First-principles data

With DFT-r2SCAN, we obtain for FePt3Ga [C2/c] a mean Bader basin volume (Fe) of 9.7 Å³, a mean Bader basin volume (Pt) of 17.6 Å³ and a mean Bader basin volume (Ga) of 10.4 Å³.
With DFT-r2SCAN, we obtain for Y2ReC2 [Pnma, No. 62] a mean Bader basin volume (Y) of 14.9 Å³, a mean Bader basin volume (Re) of 23.2 Å³ and a mean Bader basin volume (C) of 15.1 Å³.
With r²SCAN+rVV10, we obtain for La6GeSe5 [C2/m, No. 12] a mean Bader basin volume (La) of 23.6 Å³, a mean Bader basin volume (Ge) of 35.6 Å³ and a mean Bader basin volume (Se) of 33.3 Å³.
Calculations on PbCdGe2Cl8 [P-1, No. 2] with r²SCAN+rVV10 yield a mean Bader basin volume (Pb) of 24.8 Å³, a mean Bader basin volume (Cd) of 16.2 Å³, a mean Bader basin volume (Ge) of 19.0 Å³ and a mean Bader basin volume (Cl) of 31.1 Å³.
Calculations on Ta5Nb6Au [Immm, No. 71] with DFT-r2SCAN yield a mean Bader basin volume (Ta) of 18.4 Å³, a mean Bader basin volume (Nb) of 16.6 Å³ and a mean Bader basin volume (Au) of 22.9 Å³.
With DFT-r2SCAN, we obtain for La3Sc2Ge3 [P6_3/mcm, No. 193] a mean Bader basin volume (La) of 26.4 Å³, a mean Bader basin volume (Sc) of 14.4 Å³ and a mean Bader basin volume (Ge) of 33.5 Å³.
With DFT-r2SCAN, we obtain for CaMgAg4Ga2 [R-3m, No. 166] a mean Bader basin volume (Ca) of 13.6 Å³, a mean Bader basin volume (Mg) of 5.9 Å³, a mean Bader basin volume (Ag) of 23.2 Å³ and a mean Bader basin volume (Ga) of 19.4 Å³.
Calculations on Mn2TaAl [P4/mmm] with DFT-r2SCAN yield a mean Bader basin volume (Mn) of 14.9 Å³, a mean Bader basin volume (Ta) of 16.4 Å³ and a mean Bader basin volume (Al) of 11.7 Å³.
Calculations on CuIn2Ga8 [P4/mmm, No. 123] with DFT-r2SCAN yield a mean Bader basin volume (Cu) of 14.4 Å³, a mean Bader basin volume (In) of 23.7 Å³ and a mean Bader basin volume (Ga) of 18.9 Å³.
With DFT-r2SCAN, we obtain for Mg3Nb2O8 [C2/m, No. 12] a mean Bader basin volume (Mg) of 4.6 Å³, a mean Bader basin volume (Nb) of 11.1 Å³ and a mean Bader basin volume (O) of 14.6 Å³.
Calculations on LaCuSnSeS2 [Cmcm, No. 63] with DFT-r2SCAN yield a mean Bader basin volume (La) of 21.1 Å³, a mean Bader basin volume (Cu) of 13.8 Å³, a mean Bader basin volume (Sn) of 24.0 Å³, a mean Bader basin volume (Se) of 30.5 Å³ and a mean Bader basin volume (S) of 28.8 Å³.
Calculations on Sr6Ti3MoO14 [Pmm2, No. 25] with r²SCAN+U yield a mean Bader basin volume (Sr) of 16.2 Å³, a mean Bader basin volume (Ti) of 6.6 Å³, a mean Bader basin volume (Mo) of 9.9 Å³ and a mean Bader basin volume (O) of 13.4 Å³.
With r²SCAN+rVV10, we obtain for CsHoCdTe3 [Cmcm, No. 63] a mean Bader basin volume (Cs) of 39.2 Å³, a mean Bader basin volume (Ho) of 17.5 Å³, a mean Bader basin volume (Cd) of 22.0 Å³ and a mean Bader basin volume (Te) of 47.0 Å³.
With r²SCAN+rVV10, we obtain for TaOBr2Cl [C2/m, No. 12] a mean Bader basin volume (Ta) of 10.9 Å³, a mean Bader basin volume (O) of 14.4 Å³, a mean Bader basin volume (Br) of 33.9 Å³ and a mean Bader basin volume (Cl) of 30.2 Å³.
With DFT-r2SCAN, we obtain for zinc hexafluorostannate (ZnSnF6) [P-31c, No. 163] a mean Bader basin volume (Zn) of 8.5 Å³, a mean Bader basin volume (Sn) of 9.2 Å³ and a mean Bader basin volume (F) of 14.2 Å³.
Calculations on bixbyite-type chromia with r²SCAN+U yield a mean Bader basin volume (Cr) of 8.0 Å³ and a mean Bader basin volume (O) of 11.4 Å³.
With DFT-r2SCAN, we obtain for Ni5Ir [Amm2, No. 38] a mean Bader basin volume (Ni) of 10.5 Å³ and a mean Bader basin volume (Ir) of 15.5 Å³.
Calculations on MnGeBr4 [C2/m, No. 12] with r²SCAN+U+rVV10 yield a mean Bader basin volume (Mn) of 12.3 Å³, a mean Bader basin volume (Ge) of 17.3 Å³ and a mean Bader basin volume (Br) of 34.6 Å³.
Calculations on NiRhSi2 [P4mm] with DFT-r2SCAN yield a mean Bader basin volume (Ni) of 12.0 Å³, a mean Bader basin volume (Rh) of 16.4 Å³ and a mean Bader basin volume (Si) of 10.6 Å³.
Calculations on CsRbSnSe3 [C2/m] with r²SCAN+rVV10 yield a mean Bader basin volume (Cs) of 41.0 Å³, a mean Bader basin volume (Rb) of 29.8 Å³, a mean Bader basin volume (Sn) of 21.5 Å³ and a mean Bader basin volume (Se) of 44.1 Å³.
With DFT-r2SCAN, we obtain for KLa2NbO6 [C2/m] a mean Bader basin volume (K) of 18.3 Å³, a mean Bader basin volume (La) of 18.6 Å³, a mean Bader basin volume (Nb) of 10.5 Å³ and a mean Bader basin volume (O) of 15.3 Å³.
With r²SCAN+U, we obtain for perovskite GdVO3 a mean Bader basin volume (Gd) of 13.9 Å³, a mean Bader basin volume (V) of 7.8 Å³ and a mean Bader basin volume (O) of 12.0 Å³.
With DFT-r2SCAN, we obtain for CaSn5 [Immm, No. 71] a mean Bader basin volume (Ca) of 15.7 Å³ and a mean Bader basin volume (Sn) of 30.6 Å³.
With r²SCAN+U+rVV10, we obtain for Mn(HSO4)2·H2O [P21/c] a mean Bader basin volume (Mn) of 9.9 Å³, a mean Bader basin volume (H) of 1.6 Å³, a mean Bader basin volume (S) of 3.6 Å³ and a mean Bader basin volume (O) of 15.3 Å³.